clean NiSi(010) slab (Miller indices referred to the Pnma cell with b shortest), surface Si atom (bonded to 4 Ni and Si, and to N of the adsorbate; 0.2 Å above the adsorbate-free surface's top heavy atom) beside intact adsorbed SiMe3(NHSiMe3), coverage 0.44 per nm² by PBEsol ΔSCF on r²SCAN+rVV10 geometries (remark: its lab check passed, but had no case like this; the thin slab distorts; the surface is metastable, as it has a lower form; at best metastable, as a reacted form is lower) -> core-level Si 2p3/2 binding energy (from the Fermi level, calibrated to one measured line) 100.15 eV, core-level Si 2p3/2 binding-energy shift (relative to the substrate's own line) 0.38 eV
H2O* → OH* + H* step on the (0001) facet of Ru precovered with 1.3 COD per nm², 1.59 nm² cell, cod: 1,5-cyclooctadiene by harmonic transition-state theory on rev-vdW-DF2 (remark: this method missed its lab check on clean surfaces' barriers) -> log10 of the forward rate constant in s⁻¹ (200 °C) 7.6, log10 of the forward rate constant in s⁻¹ (300 °C) 8.4, log10 of the forward rate constant in s⁻¹ (400 °C) 9.1, log10 of the backward rate constant in s⁻¹ (300 °C, per site at unit coverages) 4.1
polar orthorhombic hafnia (Pca2_1, #29), Ta–Mg complex (Ta_Hf–Mg_Hf), charge -2, spin 1/2, about C1 symmetry by r²SCAN on HSE06 geometries (remark: the electron may be partly the host's own) -> net spin on all the Hf atoms 0.09 electrons, net spin on all the Mg atoms 0.00 electrons, net spin on all the O atoms 0.24 electrons, net spin on all the Ta atoms 0.68 electrons
dissociation of [Pb(C6H5O2)(H2O)2]⁺ into [Pb(C6H4O2)(H2O)2] and H⁺ in aqueous solution, ligand, in any protonation state: catecholate by r²SCAN-D4/SMD//B3LYP-D4 with 12 explicit outer waters (remark: the same calculation in ωB97M-V/SMD missed its lab check; the method's mean absolute error on like measurements is 2.6 log units) -> pKa at 25 °C 2.0